Calculated properties

We ran LDA on Nb1 Se3 Te1 W1 in P3m1, No. 156 (remark: doubtful: it includes the strain energy of another functional's geometry) and found that its enthalpy of formation is -0.55 eV atom⁻¹.

We ran PBE+D3(BJ) on Ca1 Hg5 in F-43m, No. 216 (remark: doubtful: it includes the strain energy of another functional's geometry) and found that its enthalpy of formation is -0.18 eV atom⁻¹.

When Re4 S3 Te5 in P3m1, No. 156 is calculated with rev-vdW-DF2, the enthalpy of formation is 0.07 eV atom⁻¹.

When Co1 Ni2 Pt1 in P2/m, No. 10 is calculated with SevenNet-0 (machine-learned potential), the enthalpy of formation is -0.04 eV atom⁻¹.

We ran GGA-PBE on Hf3 Si4 W1 in Pmm2, No. 25 and found that its enthalpy of formation is -0.29 eV atom⁻¹.

When Pt2 Se6 Ta1 in C2/m, No. 12 is calculated with r2SCAN+rVV10 (remark: doubtful: it includes the strain energy of another functional's geometry), the enthalpy of formation is -0.52 eV atom⁻¹.

We ran PET-MAD-S 1.6 (machine-learned potential) on C1 Ge4 Si4 Ta1 in R3m, No. 160 and found that its enthalpy of formation is 0.33 eV atom⁻¹.

When Al2 Ti1 W1 in Cmmm, No. 65 is calculated with WC (remark: doubtful: it includes the strain energy of another functional's geometry), the enthalpy of formation is -0.21 eV atom⁻¹.

When HfW2ZrN2 in P4mm is calculated with LDA, the enthalpy of formation is -0.79 eV atom⁻¹.

We ran PET-OMat-S (machine-learned potential) on a 2D sheet of Co1 Fe1 Se1 Te1 and found that its enthalpy of formation is -0.18 eV atom⁻¹.

When F5 Li4 Na1 in I4/mmm, No. 139 is calculated with SevenNet-l3i5 (machine-learned potential), the enthalpy of formation is -2.89 eV atom⁻¹.

When CaIrO3 (calcium iridate) in Cmcm, No. 63 is calculated with LDA (remark: doubtful), the enthalpy of formation is -2.20 eV atom⁻¹.

When LiCaHgAl in F-43m is calculated with GGA-PBE, the enthalpy of formation is -0.26 eV atom⁻¹.

When Ag2CuSn in P3m1 is calculated with SevenNet-0 (machine-learned potential), the enthalpy of formation is 0.13 eV atom⁻¹.

When Bi1 Na1 S1 Te1 in Pmm2, No. 25 is calculated with GGA-PBE, the enthalpy of formation is -0.50 eV atom⁻¹.

When Bi4 Cs4 Ni1 Pd1 in C2/m, No. 12 is calculated with GGA-PBEsol, the enthalpy of formation is -0.32 eV atom⁻¹.

We ran GGA-PBE on Ba2FeTaO6 (barium iron tantalate) in P4/mmm, No. 123 (remark: not the ground state) and found that its enthalpy of formation is -2.59 eV atom⁻¹.

We ran rev-vdW-DF2 on Mo1 S3 Se1 Ta1 in P3m1, No. 156 and found that its enthalpy of formation is -1.02 eV atom⁻¹.

When Mg5 Se8 Zn3 in R3m, No. 160 is calculated with PBE+D3(BJ) (remark: doubtful: it includes the strain energy of another functional's geometry), the enthalpy of formation is -0.92 eV atom⁻¹.

When HfTa3O8 in C2/m is calculated with GGA-PBEsol, the enthalpy of formation is -2.87 eV atom⁻¹.

When Bi3 Se1 Te2 in P-3m1, No. 164 is calculated with PBE+D4, the enthalpy of formation is -0.24 eV atom⁻¹.

We ran LDA on MoSeTe in P-6m2 (remark: doubtful: it includes the strain energy of another functional's geometry) and found that its enthalpy of formation is -0.45 eV atom⁻¹.

We ran MACE-MPA-0 (machine-learned potential) on Y3ScNi4Sb4 in P-43m and found that its enthalpy of formation is -0.89 eV atom⁻¹.

We ran GGA-PBE on Co1 Ge4 Ni2 Pd1 in Pm, No. 6 (remark: doubtful: it includes the strain energy of another functional's geometry) and found that its enthalpy of formation is -0.28 eV atom⁻¹.